Calculated properties

Experimentally, Sm (R-3m) has an ordered moment of 0.1 μB (rhombohedral, for Sm). MS2 predicts that alpha-samarium metal (remark: 4f moments left out) has a Sm spin moment of 0.00 μ_B.